Calculated properties

With DFT-r2SCAN, we obtain for an O atom (bonded to 3 Ga; 3.42 Å from the defect) at an O vacancy (charge +2; the missing O was bonded to 1 In and 2 Ga; nearest metals Ga at 2.0 Å, In at 2.1 Å, In at 2.8 Å, Ga at 3.0 Å and Ga at 3.1 Å) in amorphous InGaZnO4 (cooled at 270 K/ps) (remark: such values missed their lab check; a learned potential made the glass) a quadrupole coupling C_Q of ¹⁷O of 6.59 MHz and a field-gradient asymmetry η of 0.30.

With HSE06 on r²SCAN geometries, we obtain for an O atom (bonded to 1 Ga and 3 Zn; to 1 Ga and 2 Zn without the defect; 3.26 Å from the defect) at an O vacancy holding two H (charge +2; as one H on metal and a hydroxyl; the missing O was bonded to 4 Zn; nearest metals Zn at 1.8 Å, Zn at 2.1 Å, Zn at 2.7 Å, Zn at 2.9 Å and Ga at 3.5 Å) in non-crystalline In–Ga–Zn oxide with [In]:[Ga]:[Zn] = 1:3:6 (remark: such values missed their lab check; a learned potential made the glass) a quadrupole coupling C_Q of ¹⁷O of 2.75 MHz.

Calculations on an O atom (bonded to 1 Ga and 3 Zn; 2.91 Å from the defect) (the higher in coupling of 2 such) at interstitial H (charge -1; as a hydroxyl; nearest metals Ga at 2.2 Å, Ga at 2.5 Å, Zn at 2.6 Å, Zn at 2.6 Å and Zn at 2.9 Å) in amorphous gallium-zinc oxide (1:5 Ga:Zn) with HSE06 on r²SCAN geometries (remark: such values missed their lab check; a learned potential made the glass; it may ionize in a larger cell; metals trap two of the electrons, and in HSE06 such forms are almost never as stable as charge +1) yield a quadrupole coupling C_Q of ¹⁷O of 3.01 MHz.

Calculations on an O atom (bonded to 3 Ga at 1.85 to 2.03 Å) in am-Ga2O3 (quenched sample no. 6, free of defects) with r²SCAN with semicore states (remark: such values missed their lab check; a learned potential made the glass) yield a quadrupole coupling C_Q of ¹⁷O of 3.86 MHz.

With LAK on r²SCAN geometries, we obtain for an O atom (bonded to 2 Ga and 1 Zn; 3.76 Å from the defect) at interstitial H (charge -1; as a hydroxyl; nearest metals Ga at 2.4 Å, Ga at 2.7 Å, Ga at 2.7 Å, Zn at 2.7 Å and Zn at 2.7 Å) in non-crystalline In–Ga–Zn oxide with [In]:[Ga]:[Zn] = 1:3:2 (remark: such values missed their lab check; a learned potential made the glass; metals trap two of the electrons, and in HSE06 such forms are almost never as stable as charge +1; includes a lasting rearrangement of the glass; the sign means little, as η is near 1) a quadrupole coupling C_Q of ¹⁷O of -3.98 MHz.

With DFT-r2SCAN, we obtain for an O atom (bonded to 3 In and 1 Ga; 2.94 Å from the defect) at interstitial H (charge -1; as H on metal; nearest metals In at 1.8 Å, Ga at 2.5 Å, Zn at 2.7 Å, In at 3.0 Å and Ga at 3.1 Å) in non-crystalline In–Ga–Zn oxide with [In]:[Ga]:[Zn] = 3:2:1 (remark: such values missed their lab check; a learned potential made the glass; usually not the lowest form at this charge) a quadrupole coupling C_Q of ¹⁷O of 1.05 MHz and a field-gradient asymmetry η of 0.15.

With LAK on r²SCAN geometries, we obtain for an O atom (bonded to 1 In and 2 Ga; 3.30 Å from the defect) at an O vacancy (charge 0; the missing O was bonded to 2 In and 1 Ga; nearest metals Ga at 1.6 Å, In at 1.9 Å, In at 2.6 Å, Ga at 3.1 Å and In at 3.6 Å) in amorphous indium-gallium oxide (2:1 In:Ga) (remark: such values missed their lab check; a learned potential made the glass) a quadrupole coupling C_Q of ¹⁷O of 4.74 MHz.

Calculations on an O atom (bonded to 3 In at 2.06 to 2.22 Å) in amorphous indium-zinc oxide (5:1 In:Zn) (quenched sample no. 7, free of defects) with LAK on r²SCAN geometries (remark: such values missed their lab check; a learned potential made the glass) yield a quadrupole coupling C_Q of ¹⁷O of 4.10 MHz.

Calculations on an O atom (bonded to 2 In and 1 Ga at 1.81 to 2.15 Å) in non-crystalline In–Ga–Zn oxide with [In]:[Ga]:[Zn] = 2:3:1 (quenched sample no. 8, free of defects) with LAK on r²SCAN geometries (remark: such values missed their lab check; a learned potential made the glass) yield a quadrupole coupling C_Q of ¹⁷O of 4.98 MHz.

Calculations on an O atom (bonded to 2 In and 1 Ga at 1.79 to 2.17 Å) (the higher in coupling of 2 such) in amorphous In-Ga oxide (In:Ga = 1:2) (defect-free, quenched sample 3) with r²SCAN with semicore states (remark: such values missed their lab check; a learned potential made the glass) yield a quadrupole coupling C_Q of ¹⁷O of 5.57 MHz.

With HSE06 on r²SCAN geometries, we obtain for an O atom (bonded to 3 Ga; 3.42 Å from the defect) at an O vacancy (charge +2; the missing O was bonded to 3 Ga; nearest metals Ga at 2.0 Å, Ga at 2.2 Å, Ga at 2.2 Å, Ga at 3.1 Å and Ga at 3.6 Å) in amorphous gallium-zinc oxide (5:1 Ga:Zn) (remark: such values missed their lab check; a learned potential made the glass) a quadrupole coupling C_Q of ¹⁷O of 5.03 MHz.

Calculations on an O atom (bonded to 2 In and 1 Zn; 3.33 Å from the defect) at interstitial H (charge -1; as a hydroxyl; nearest metals Zn at 2.4 Å, Zn at 2.5 Å, In at 2.9 Å, Zn at 3.0 Å and In at 3.1 Å) in amorphous indium-zinc oxide (1:2 In:Zn) with DFT-r2SCAN (remark: such values missed their lab check; a learned potential made the glass; it may ionize in a larger cell; metals trap two of the electrons, and in HSE06 such forms are almost never as stable as charge +1; includes a lasting rearrangement of the glass) yield a quadrupole coupling C_Q of ¹⁷O of 1.38 MHz and a field-gradient asymmetry η of 0.63.

Calculations on an O atom (bonded to 4 In; 3.56 Å from the defect) at an O vacancy holding two H (charge 0; as two H on metals; the missing O was bonded to 4 In; nearest metals In at 2.1 Å, In at 2.3 Å, In at 2.4 Å, In at 2.8 Å and Zn at 3.7 Å) in amorphous indium-zinc oxide (2:1 In:Zn) with DFT-r2SCAN (remark: such values missed their lab check; a learned potential made the glass) yield a quadrupole coupling C_Q of ¹⁷O of 2.72 MHz and a field-gradient asymmetry η of 0.35.

Calculations on an O atom (neighbours Zn at 1.94 Å (which has 4 O), Zn at 1.95 Å (4 O), In at 2.11 Å (5 O); 3.9 Å from the defect) at an O vacancy (charge 0; the missing O was bonded to 1 In and 3 Zn; nearest metals Zn at 1.6 Å, Zn at 2.1 Å, Zn at 2.3 Å, In at 2.6 Å and Zn at 3.3 Å) in amorphous indium-zinc oxide (1:5 In:Zn) with DFT-r2SCAN (remark: such values missed their lab check; a learned potential made the glass) yield a quadrupole coupling C_Q of ¹⁷O of -3.71 MHz and a field-gradient asymmetry η of 0.74.

Calculations on an O atom (bonded to 2 In and 1 Ga at 1.83 to 2.11 Å) in amorphous indium-gallium oxide (1:1 In:Ga) (quenched sample no. 7, free of defects) with r²SCAN with semicore states (remark: such values missed their lab check; a learned potential made the glass) yield a quadrupole coupling C_Q of ¹⁷O of 3.72 MHz.

With DFT-r2SCAN, we obtain for an O atom (bonded to 1 Ga and 2 Zn; 3.83 Å from the defect) at interstitial H (charge +1; as a hydroxyl; nearest metals Ga at 2.4 Å, Ga at 2.4 Å, Zn at 2.4 Å, Ga at 2.8 Å and Zn at 3.1 Å) in non-crystalline In–Ga–Zn oxide with [In]:[Ga]:[Zn] = 1:4:1 (remark: such values missed their lab check; a learned potential made the glass; the sign means little, as η is near 1) a quadrupole coupling C_Q of ¹⁷O of 3.32 MHz and a field-gradient asymmetry η of 0.97.

With DFT-r2SCAN, we obtain for an O atom (bonded to 3 Ga; 3.16 Å from the defect) (the lower in coupling of 2 such) at interstitial H (charge -1; as a hydroxyl; nearest metals Ga at 2.3 Å, Ga at 2.8 Å, Ga at 2.8 Å, Ga at 2.8 Å and Ga at 3.2 Å) in amorphous In-Ga oxide (In:Ga = 1:5) (remark: such values missed their lab check; a learned potential made the glass; the structure isn't a minimum in HSE06; metals trap two of the electrons, and in HSE06 such forms are almost never as stable as charge +1) a quadrupole coupling C_Q of ¹⁷O of 5.12 MHz and a field-gradient asymmetry η of 0.49.

With DFT-r2SCAN, we obtain for an O atom (bonded to 1 Ga and 3 Zn; 3.32 Å from the defect) at an O vacancy (charge 0; the missing O was bonded to 1 Ga and 2 Zn; nearest metals Zn at 1.4 Å, Ga at 1.7 Å, Zn at 1.9 Å, Ga at 3.1 Å and Ga at 3.4 Å) in amorphous Ga-Zn oxide (Ga:Zn = 1:1) (remark: such values missed their lab check; a learned potential made the glass; the sign means little, as η is near 1) a quadrupole coupling C_Q of ¹⁷O of 2.27 MHz and a field-gradient asymmetry η of 0.95.

With DFT-r2SCAN, we obtain for an O atom (bonded to 3 In; 3.21 Å from the defect) at an O vacancy (charge 0; the missing O was bonded to 2 In and 2 Zn; nearest metals In at 1.6 Å, Zn at 1.8 Å, In at 2.3 Å, Zn at 2.5 Å and Zn at 3.4 Å) in amorphous In-Ga-Zn oxide (In:Ga:Zn = 2:1:3) (remark: such values missed their lab check; a learned potential made the glass) a quadrupole coupling C_Q of ¹⁷O of 4.66 MHz and a field-gradient asymmetry η of 0.20.

With DFT-r2SCAN, we obtain for an O atom (bonded to 1 Ga and 2 Zn; 3.15 Å from the defect) at an O vacancy (charge +2; the missing O was bonded to 2 Ga and 1 Zn; nearest metals Zn at 2.6 Å, Zn at 3.0 Å, Ga at 3.1 Å, Ga at 3.2 Å and Ga at 3.6 Å) in amorphous gallium-zinc oxide (2:1 Ga:Zn) (remark: such values missed their lab check; a learned potential made the glass) a quadrupole coupling C_Q of ¹⁷O of 5.83 MHz and a field-gradient asymmetry η of 0.19.

With LAK on r²SCAN geometries, we obtain for an O atom (bonded to 3 In and 1 Zn; 2.92 Å from the defect) at an O vacancy (charge 0; the missing O was bonded to 2 In and 1 Zn; nearest metals In at 1.7 Å, In at 1.9 Å, Zn at 2.0 Å, Zn at 2.9 Å and Ga at 3.6 Å) in non-crystalline In–Ga–Zn oxide with [In]:[Ga]:[Zn] = 2:1:2 (remark: such values missed their lab check; a learned potential made the glass) a quadrupole coupling C_Q of ¹⁷O of -1.25 MHz.

With LAK on r²SCAN geometries, we obtain for an O atom (bonded to 1 In and 2 Ga; 3.16 Å from the defect) at interstitial H (charge -1; as a hydroxyl; nearest metals Zn at 2.3 Å, Zn at 2.4 Å, Ga at 2.6 Å, Zn at 2.8 Å and Ga at 3.1 Å) in non-crystalline In–Ga–Zn oxide with [In]:[Ga]:[Zn] = 1:2:1 (remark: such values missed their lab check; a learned potential made the glass; metals trap two of the electrons, and in HSE06 such forms are almost never as stable as charge +1) a quadrupole coupling C_Q of ¹⁷O of 4.16 MHz.

With LAK on r²SCAN geometries, we obtain for an O atom (bonded to 2 In and 2 Ga at 1.89 to 2.44 Å) in amorphous In-Ga-Zn oxide (In:Ga:Zn = 3:1:1) (defect-free, quenched sample 8) (remark: such values missed their lab check; a learned potential made the glass) a quadrupole coupling C_Q of ¹⁷O of -3.16 MHz.

Calculations on an O atom (bonded to 1 In, 1 Ga and 1 Zn; 1.92 Å from the defect) at interstitial H (charge +1; as a hydroxyl; nearest metals Zn at 2.4 Å, Ga at 2.5 Å, In at 2.7 Å, In at 2.7 Å and In at 3.0 Å) in amorphous In-Ga-Zn oxide (In:Ga:Zn = 5:1:6) with HSE06 on r²SCAN geometries (remark: such values missed their lab check; a learned potential made the glass; includes a lasting rearrangement of the glass; the sign means little, as η is near 1) yield a quadrupole coupling C_Q of ¹⁷O of 3.57 MHz.

Calculations on an O atom (of a hydroxyl; neighbours Zn at 1.97 Å (which has 4 O), Zn at 2.00 Å (4 O), Zn at 2.05 Å (4 O); H at 1.017 Å; 1.02 Å from the defect) at two interstitial H from a split H2 (charge 0; as one H on metal and a hydroxyl; the metals nearest to either H are Zn at 1.6 Å, Zn at 2.3 Å, Zn at 2.4 Å, Zn at 2.4 Å and Zn at 2.6 Å) in amorphous indium-zinc oxide (1:3 In:Zn) with HSE06 on r²SCAN geometries (remark: such values missed their lab check; a learned potential made the glass) yield a quadrupole coupling C_Q of ¹⁷O of -3.14 MHz and a field-gradient asymmetry η of 0.41.

Calculations on an O atom (bonded to 4 In; 3.21 Å from the defect) at an O vacancy with one H 2.5 Å away (charge -1; as H on metal; the missing O was bonded to 4 In; the metals nearest to the vacant site are In at 1.9 Å, In at 2.0 Å, In at 2.0 Å, In at 2.4 Å and In at 3.7 Å) in non-crystalline In–Ga–Zn oxide with [In]:[Ga]:[Zn] = 4:1:1 with LAK on r²SCAN geometries (remark: such values missed their lab check; a learned potential made the glass; the structure isn't a minimum in HSE06; it may ionize in a larger cell; metals trap two of the electrons, and in HSE06 such forms are almost never as stable as charge +1; includes a lasting rearrangement of the glass) yield a quadrupole coupling C_Q of ¹⁷O of -2.12 MHz.

With LAK on r²SCAN geometries, we obtain for an O atom (bonded to 3 In; to 4 In without the defect; 1.80 Å from the defect) at interstitial H (charge -1; as a hydroxyl; nearest metals In at 2.6 Å, In at 2.6 Å, In at 2.8 Å, In at 2.9 Å and Zn at 2.9 Å) in non-crystalline In–Ga–Zn oxide with [In]:[Ga]:[Zn] = 10:1:1 (remark: such values missed their lab check; a learned potential made the glass; metals trap two of the electrons, and in HSE06 such forms are almost never as stable as charge +1; includes a lasting rearrangement of the glass) a quadrupole coupling C_Q of ¹⁷O of 3.04 MHz.

Calculations on an O atom (bonded to 3 In at 2.06 to 2.13 Å) in am-In2O3 (quenched sample no. 6, free of defects) with LAK on r²SCAN geometries (remark: such values missed their lab check; a learned potential made the glass) yield a quadrupole coupling C_Q of ¹⁷O of 3.00 MHz.